Calculated properties

HfAg (P4/nmm, #129) | DFT-LDA | average volume per atom 18.2 Å³/atom
WMo3S4Se4 (P3m1, #156), ε_[11-20] = +1.5%, uniaxial | PBE+D3(BJ) | average volume per atom 18.7 Å³/atom
VN (Fm-3m, #225), at 9 GPa | DFT-LDA | total density of states (TDOS) at E_F 0.818 states/eV per atom | average Fermi velocity 4.672 10⁵ m/s
SnPN3 (Amm2, #38) | PET-OMat-S (machine-learned potential) | formation enthalpy -0.04 eV per atom
PbSnCl4 (R-3m, #166), -2.4% equibiaxial strain in (11-20) | PBE0@PBE | calculated minimum vertical band gap 4.753 eV
β-Mg3As2 (P-3m1) | DFT (PBEsol) | calculated band gap 0.89 eV [measured: Mg3As2 (cubic, Ia-3): band gap = 2.6 eV]
Sn5C4Ge (Imm2, #44) | r2SCAN meta-GGA | mean density of states in a window of roughly ±0.2 eV centred on E_F 0.051 states/eV per atom
ZrPtAs2Cl2 (P2/m) | r2SCAN meta-GGA | calculated band gap 0.00 eV
In4P3Sb (P3m1), on the lattice of In4As3Sb | DFT (PBE) | calculated band gap 0.00 eV
LaBiAl2O6 (P4/mmm) | SevenNet-l3i5+D3(BJ) (machine-learned potential) | average volume per atom 10.8 Å³/atom
MgZnSSe (P3m1), at 3 GPa | GLLB-SC | electron band mass 0.22 m₀
TiSiO4 (C2, #5) | r2SCAN meta-GGA (remark: doubtful: it includes the strain energy of another functional's geometry) | formation enthalpy -3.11 eV per atom